the gas-phase dissociation MoCl5(OMe2) → MoCl5 + Me2O
functional: r²SCAN-D4//ωB97X-D3(BJ)
remark: not checked against measurements
dissociation energy at 0 K: 0.64 eV

neutral Mo atom interacting with a neutral Ru atom in vacuum, lowest-energy spin-unrestricted solution found
functional: scalar-relativistic r²SCAN
⟨S^2⟩ at 0.7 Å separation: 6.00
⟨S^2⟩ at 0.8 Å separation: 2.03
⟨S^2⟩ at 0.9 Å separation: 2.03
⟨S^2⟩ at 1 Å separation: 2.03
⟨S^2⟩ at 1.1 Å separation: 1.03
⟨S^2⟩ at 1.2 Å separation: 2.01

gaseous Au(N2)⁻, singlet, anion of: (dinitrogen)gold
functional: ωB97X-D3(BJ)
vibrational zero-point energy: 0.161 eV

gaseous GaH2Cl, name: chlorodihydridogallium
functional: ωB97X-D3(BJ)
harmonic vibrational frequency of mode 1 of 6 (ascending order): 426 cm-1
harmonic vibrational frequency of mode 2 of 6 (ascending order): 508 cm-1
harmonic vibrational frequency of mode 3 of 6 (ascending order): 629 cm-1
harmonic vibrational frequency of mode 4 of 6 (ascending order): 750 cm-1
harmonic vibrational frequency of mode 5 of 6 (ascending order): 2058 cm-1
harmonic vibrational frequency of mode 6 of 6 (ascending order): 2059 cm-1